Crystal; Symmetry; Method; Shear modulus of elasticity [GPa]; Elastic modulus (E) [GPa]
Ni2HfSb; P63/mmc; DFT-r2SCAN; 69; 182
orthorhombic Ba₂Ag₃Hg₂; Cmcm, #63; DFT-r2SCAN; 14; 37
Mn2GaB2; Cmmm; DFT-r2SCAN; 105; 251
La3Co4Si4; I-43m; DFT-r2SCAN; 65; 161
orthorhombic CdInSbTe; Pca2₁, #29; r2SCAN+rVV10; 17; 45
monoclinic CaPd₃Si₂; C2/m, #12; DFT-r2SCAN; 52; 137
C49 HfSi2; Cmcm; DFT-PBEsol; 102; 247
tetragonal ZrOTe; P4/nmm, #129; r2SCAN+rVV10; 38; 92
TmTaOs2; P4/mmm; DFT-r2SCAN; 112; 285
CdMnSnO4; Imma; r2SCAN+U; 44; 119
rhombohedral Hf₄N₃; R3̄m, #166; DFT-r2SCAN; 151; 374
tetragonal Fe₃Co₇; P4/mmm, #123; DFT-r2SCAN; 114; 288
Bi4Te5S; Cm; r2SCAN+D4; 17; 41
orthorhombic Fe₂Ir; Cmcm, #63; DFT-r2SCAN; 103; 268
monoclinic Ag₂HgGeSeS₃; Cm, #8; r2SCAN+rVV10; 14; 39
SrCu2S2; I41/amd; DFT-r2SCAN; 17; 46